DFT results

AgZnAsO4 [I-4] by r2SCAN meta-GGA => nearest neighbours (As–O) 1.69 Å, nearest neighbours (Zn–O) 1.94 Å, nearest neighbours (Ag–O) 2.39 Å
CrFeIr2 [Pmmm, orthorhombic] by r2SCAN meta-GGA => unscreened plasma energy of free electrons 4.21 eV, least unscreened plasma energy over polarisations 4.09 eV, plasmonic quality −ε1/ε2 at 633 nm 0.07, sunlight absorbed by an opaque piece 34 %, daylight through a 10 nm film 10 %, width of hyperbolic range 0.00 eV
AgCu2GeF8 [P-1, triclinic] by r2SCAN+U => electrons per atom (filled shells, Ag 4d) 9.9, band centre from the Fermi level (filled shells, Ag 4d) -2.24 eV, electrons per atom (filled shells, Cu 3d) 9.5, band centre from the Fermi level (filled shells, Cu 3d) -2.89 eV, electrons per atom (filled shells, Ge 4s) 0.5, band centre from the Fermi level (filled shells, Ge 4s) -11.05 eV
C42H24N4 [P-1, triclinic] by r2SCAN+rVV10 shifted to the HSE06 gap => refractive index at long wavelengths 2.39, electronic permittivity 5.69, birefringence at long wavelengths 0.667, birefringence at 589 nm 0.634, onset of direct absorption at 1 per μm 0.87 eV, calculated onset above band gap 0.02 eV